MgInAlO4 (P4122) by r²SCAN => largest Pockels coefficient 0.02 pm/V, largest n3r 0.14 pm/V, largest n3r over the permittivity along the field 0.01 pm/V
LaBiV2O8 (I-4m2) by r²SCAN => largest Pockels coefficient 15.8 pm/V, largest n3r 136 pm/V, largest n3r over the permittivity along the field 2.47 pm/V
CuAlSnSe$_4$ (No. 82) by r2SCAN and r2SCAN+rVV10 => largest Pockels coefficient 6.59 pm/V, largest n3r 157 pm/V, largest n3r over the permittivity along the field 15.2 pm/V
BiTeI (P3m1) by r2SCAN and r2SCAN+rVV10 => largest Pockels coefficient 12.4 pm/V, largest n3r 415 pm/V, largest n3r over the permittivity along the field 15.9 pm/V
BiGaTe (No. 6) by r2SCAN and r2SCAN+rVV10 => largest Pockels coefficient 3.13 pm/V, largest n3r 87.2 pm/V, largest n3r over the permittivity along the field 8.73 pm/V
MgBeSn2P4 (I-4) by r²SCAN => largest Pockels coefficient 2.03 pm/V, largest n3r 56.5 pm/V, largest n3r over the permittivity along the field 4.89 pm/V
monoclinic C₇H₇CaNO₆ (C2/c, monoclinic) by r2SCAN+rVV10 => largest Pockels coefficient 0.00 pm/V, largest n3r 0.00 pm/V, largest n3r over the permittivity along the field 0.00 pm/V
CNAS (Ca$_3$Al$_3$NbSi$_2$O$_{14}$) by r²SCAN => largest Pockels coefficient 0.83 pm/V, largest n3r 4.55 pm/V, largest n3r over the permittivity along the field 0.32 pm/V